Calculated properties

GGA-PBEsol gives the band of the skeletal bend at C bonded to three C and Ru (2 modes per cell) at the reacting site before the step O-Ru(EtCp)* + N2H4 → O-Ru(NHNH2)* + EtCpH (earlier: Ru(EtCp)(dmpd) binds at O-H and loses dmpd as Hdmpd; dmpd = 2,4-dimethylpentadienyl) on α-cristobalite SiO2(101) with 4.9 single silanols per nm² (1.6 nm² cell) (remark: not checked against measurements; another conformer than in r2SCAN+rVV10) an out-of-plane IR intensity per cell of 0.7 km/mol.
HSE06 hybrid DFT gives Be on C's site next to Mg on C's site in C (space group Fd-3m) (charge 0, spin 1, about C3v symmetry, nucleus: Be with 6 C at 1.63 to 1.89 Å and 1 Mg at 1.90 Å, part of the defect, 3.47 Å from the atom with the most spin) a principal ⁹Be hyperfine coupling smallest in magnitude of 0.35 MHz, a ⁹Be hyperfine tensor principal value intermediate in absolute size of 0.71 MHz and a principal hyperfine value of Be-9, largest in magnitude of 0.71 MHz.
PBEsol ΔSCF on HSE06 geometries gives a Si atom (bonded to 1 H at 1.67 Å, 1 O at 1.70 Å, 2 Si at 2.31 to 2.32 Å and 1 Ge at 2.36 Å; bonded to the added H; 2.5 Å into the Si0.5Ge0.5 from the interface) at interstitial H (charge -1; 3.3 Å into the Si0.5Ge0.5 from the interface) in a stack of SiO2/strained-Si0.5Ge0.5(001) (in-plane lattice constant of Si) (remark: atoms' shifts narrowly missed their lab check; one small model of the interface; the alloy is an ordered stand-in; the frozen core made Si's shifts 12% too large in test molecules) a Si 2p XPS peak shift towards higher binding energy from the mean peak position inside defect-free Si0.5Ge0.5 of -0.46 eV, a ΔE_init(Si 2p) relative to the mean binding energy inside defect-free Si0.5Ge0.5 of -0.74 eV and a Si 2p core-level shift due to final-state screening, measured from the interior average of the Si0.5Ge0.5 with the defect absent of 0.28 eV.
r2SCAN+rVV10//rev-vdW-DF2 predicts that the reaction Al(CH3)3* → Al(CH3)2* + CH3* on Al/Ir-terminated IrAl(110) precovered with 7.8 CH3 per nm² (surface cell area 1.02 nm²) (remark: this method puts whole depositions too far uphill; an adsorbed state may be short-lived) has a surface reaction energy ΔE, each adsorbate in its own cell of 0.60 eV.
optB88-vdW//rev-vdW-DF2 gives CH3O adsorbed on Ru(0001) precovered with 0.6 cymene per nm² (1.59 nm² cell, cymene: p-cymene) (remark: the same calculation in rev-vdW-DF2 missed its lab check on clean surfaces) a ΔEf (vs. CH4(g), H2O(g), H2(g)) of 0.35 eV.
r2SCAN meta-GGA gives a Ga atom (neighbours O at 1.82, 1.82 and 1.95 Å; nearest metal In at 3.05 Å; 1.74 Å from the defect) with the most spin in its sphere at an O vacancy (charge +1; the missing O was bonded to 2 In and 1 Ga; nearest metals Ga at 1.7 Å, In at 2.3 Å, In at 2.4 Å, In at 3.1 Å and Ga at 3.5 Å) in amorphous InGaO_x (In/Ga = 3/1) (remark: a learned potential made the glass; this form is never the stable one in HSE06) a s-projected atomic spin population (PAW sphere) of 0.090 electrons, a p contribution to the atom's net spin in its projector augmented-wave (PAW) sphere of 0.107 electrons and a d contribution to the atomic spin moment inside the PAW sphere of 0.006 electrons.
harmonic transition-state theory on r2SCAN+rVV10//rev-vdW-DF2 gives the elementary step AlH3(N(CH3)3)(ads) → AlH2(N(CH3)3)(ads) + H(ads) on Mo(110) bearing a Cl precoverage of 8.0 nm⁻² (surface cell area 1.12 nm²) (remark: the same calculation in rev-vdW-DF2 missed its lab check on clean surfaces' barriers; the barrier may be too high, as the path starts above the reactants' lowest state; the saddle has no imaginary mode on a rigid slab; the layer rearranges into a higher form than its reference, and a lower one may exist; may be too fast, as any rise to the separated fragments isn't counted) a log10 of the probability of reaction per impinging gas molecule at 300 °C, provided the layer does not block it of 0.0.
transition-state theory on RPBE//r2SCAN+rVV10 predicts that the ligand transfer F* + SiCl4 → Cl* + SiFCl3, which hands Cl to a top Ga atom (originally bonded to 3 N and 3 F) on 3/4-ML F-covered GaN(0001) (ML = one F per top Ga) (1.40 nm² surface cell) (remark: r2SCAN+rVV10 missed its lab check on barriers; a higher saddle may lie on the way; a lower path may exist; other bonds change too; the polar slab has an unscreened field) has a log10(rate/s⁻¹) per free site, from the gas at 1 Torr and 350 °C of -7.5.
HSE06 hybrid DFT gives interstitial Si in Al2SbAs (space group P-4m2) (an ordered alloy, with the pure elements as reservoirs) (remark: a lower state may be missing; not checked against measurements) a ΔHf (EF = E_VBM + Eg/2) of 2.91 eV, an energetically most favorable charge state, Fermi level halfway between VBM and CBM of 2 e, a formation energy at the VBM for charge state +2 of 1.57 eV and a formation energy at the VBM for charge state 0 of 3.36 eV.
PBEsol on HSE06 geometries predicts that a Si–Zr defect pair (Si_Al–Zr_Al) in wurtzite AlN (charge 0, spin 1, about C1 symmetry, nucleus: N with 1 Si at 1.71 Å, 2 Al at 1.86 to 1.92 Å and 1 Zr at 2.18 Å, 2.18 Å from the atom with the most spin) (remark: the sign means little, as η is near 1) has a CQ(¹⁴N) of -0.99 MHz.
HSE06 on r2SCAN geometries gives an H atom (neighbours Ga at 1.59 Å (which has 3 O), In at 1.99 Å (4 O); nearest O at 2.56 and 2.64 Å) at an O vacancy holding two H (charge 0; as two H on metals; the missing O was bonded to 2 In and 1 Ga; nearest metals Ga at 1.8 Å, In at 2.1 Å, In at 2.5 Å, Ga at 3.0 Å and Zn at 3.0 Å) in amorphous oxide with a metal composition of In:Ga:Zn = 2:3:1 (remark: such values missed their lab check, which had only other elements; a learned potential made the glass) a ²H quadrupolar coupling constant (C_Q) of 0.091 MHz and an EFG asymmetry parameter η of 0.09.
DD-PBE0 on HSE06 geometries predicts that Ru replacing Si in 4H-SiC (space group P63mc, No. 186) (4H polytype, charge -1, spin 1/2, on the hexagonal site of Si, about Cs symmetry, nucleus: C with 3 Si at 1.85 to 1.87 Å and 1 Ru at 2.00 Å, 2.0 Å from the atom with the most spin, mean of 2 alike) has an isotropic ¹³C hyperfine coupling constant of -7.93 MHz, an anisotropic ¹³C HFC A_aniso (A∥ = A_iso + 2A_aniso) of 3.26 MHz and an integrated spin magnetization in the atom's Voronoi volume of 0.037 electrons.
rev-vdW-DF2 gives substitutional H at a top-layer Al site of the Al/Ru-terminated RuAl(110) surface (H relaxed to one side of the vacancy, including the energy of vacancy formation) (remark: this method missed its lab check on pure metals) a replacement energy of Al by H, with ½ H2(g) as the H source and solid Al as the Al reservoir of 2.56 eV and a segregation energy relative to the equivalent site 4.2 Å below the surface (negative if this site is favored) of -1.36 eV.
HSE06 hybrid DFT predicts that Ir replacing Ga in zincblende GaP (space group F-43m, No. 216) (M_tot = 1 μ_B at q = +1, M_tot = 0 μ_B at q = 0) (remark: the spin is unsure; such energies were too low in their lab check) has a vertical PL energy, conduction band electron captured by the defect at q = +1 of 1.38 eV, a vertical electron photoionization energy of the defect in charge state 0 of 1.88 eV, a classical (Franck-Condon) emission energy for radiative hole capture at charge 0 of 0.38 eV and a vertical optical ionization energy, hole to the valence band, initial charge state +1 of 0.88 eV.
r2SCAN+rVV10 gives a single Au adatom at a close-packed step on the Pt(100) surface (remark: the program warned about an electronic state) a closest Pt contact distance at the base of the step of 2.71 angstrom, a Bader charge at the step's foot of 0.00 e and an absolute Hirshfeld spin magnetic moment at the base of the step of 0.00 μ_B.
r2SCAN+rVV10 gives OH on S's site in free-standing monolayer PdS2 (pentagonal) a ground-state charge for electron chemical potential at midgap of 0.00 e.
PBEsol ΔSCF on r2SCAN+rVV10 geometries gives a C atom (in C6H17HfN2O; bonded to 3 H and C; one of 2 alike) of the adsorbed product of the step O-Hf(NEtMe)3* + H2O → O-Hf(NEtMe)2(OH)* + HNEtMe (earlier: Hf(NEtMe)4 binds at O-H and loses NEtMe as HNEtMe) on a-Ta2O5 with OH coverage of 4.7 nm⁻² (adsorption density 0.79 nm⁻²) (remark: not checked against measurements; one small patch, and a learned potential made the glass; the surface is metastable, as it has a lower form; the product may have lower forms) a C 1s core-level shift (CLS) relative to the C atom with 3 H and one C as nearest neighbors in the free Hf(NEtMe)4 molecule of -0.77 eV.
r2SCAN meta-GGA predicts that an O atom (bonded to 3 In and 1 Ga; 3.32 Å from the defect) at an O vacancy (charge 0; the missing O was bonded to 2 In, 1 Ga and 1 Zn; nearest metals In at 1.4 Å, Ga at 1.7 Å, In at 2.5 Å, Zn at 2.6 Å and In at 3.5 Å) in amorphous In-Ga-Zn oxide (In:Ga:Zn = 10:1:1) (remark: not checked against measurements; a learned potential made the glass; with the core hole its sign may differ) has an O 1s binding energy shift without final-state effects, relative to the O average in the defect-free film of 0.01 eV and an initial-state chemical shift of the O 1s XPS binding energy from the same atom's defect-free value of -0.04 eV.
HSE06 hybrid DFT gives a N–Zn defect pair (N_O–Zn_In) in bixbyite In2O3 (space group Ia-3, No. 206) (charge +2, spin 1, on the In site with 6 O at a mean 2.19 Å, about C1 symmetry, nucleus: O with 4 In at 2.15 to 2.24 Å, 2.98 Å from the atom with the most spin) an isotropic hyperfine interaction with the oxygen-17 nucleus of -3.75 MHz, a uniaxial hyperfine constant b of the oxygen-17 nucleus (A∥ = a + 2b) of -1.73 MHz, a nuclear quadrupole coupling constant of ¹⁷O of -1.22 MHz, an EFG asymmetry parameter η of 0.15, an integrated spin magnetization in the atom's Voronoi volume of 0.024 electrons and a s-projected spin magnetization within the atom's PAW sphere of 0.001 electrons.
r2SCAN meta-GGA predicts that a Ga atom (bonded to 4 O; 3.25 Å from the defect) at an O vacancy (charge +2; the missing O was bonded to 1 In and 2 Ga; nearest metals Ga at 2.0 Å, Ga at 2.1 Å, In at 2.2 Å, Ga at 3.3 Å and Ga at 3.5 Å) in amorphous In-Ga oxide (In:Ga = 1:2) (remark: not checked against measurements; a learned potential made the glass; without the cell's charged background, about 0.2 eV higher per unit of positive charge; with the core hole its sign may differ) has a Ga 1s binding energy shift without final-state effects, relative to the Ga average in the defect-free film of -0.05 eV and an initial-state chemical shift of the Ga 1s XPS binding energy from the same atom's defect-free value of 0.13 eV.
DD-PBE0 on HSE06 geometries gives an Y–Y defect pair (Y_Ge–Y_Ge) in hexagonal GeO2 (charge -1, spin 1/2, about C1 symmetry, nucleus: Y with 6 O at 2.10 to 2.91 Å, part of the defect, 6.58 Å from the atom with the most spin) (remark: this charge is never the stable one) an integrated spin magnetization in the atom's Voronoi volume of 0.000 electrons.
r2SCAN+rVV10 gives one Ne atom in Al2SiO5 (amorphous) (most favorable site in one cell, center to nearest glass atom 2.62 Å before insertion, shortest contact after insertion 2.66 Å for Ne–O, no thermal motion) (remark: a learned potential made the glass) an ω_harm of the guest (highest mode, fixed host) of 160 1/cm, a 2nd highest harmonic frequency from the guest-only partial Hessian of 80 1/cm and a 3rd highest harmonic eigenfrequency of the guest with the glass immobilised of 50 1/cm.
LAK on r2SCAN geometries gives an O atom (bonded to 1 Ga and 3 Zn at 1.87 to 2.13 Å) (the higher in coupling of 2 such) in amorphous GaZnO_x (Ga/Zn = 1/2) (quenched structure 7, no defects) (remark: such values missed their lab check; a learned potential made the glass) an electric quadrupole coupling constant C_Q of the O-17 nucleus of 3.50 MHz.
LAK on r2SCAN geometries predicts that a Zn atom (neighbours O at 1.94, 1.95, 2.01, 2.35 and 2.41 Å; nearest metal Zn at 3.00 Å; 2.47 Å from the defect) at interstitial H (charge +1; as a hydroxyl; nearest metals Zn at 2.4 Å, Zn at 2.5 Å, Zn at 2.5 Å, In at 2.6 Å and Zn at 2.6 Å) in amorphous InZnO_x (In/Zn = 1/2) (remark: such values missed their lab check; a learned potential made the glass) has a ⁶⁷Zn NMR quadrupolar coupling parameter C_Q of 39.6 MHz and an EFG asymmetry parameter η of 0.27.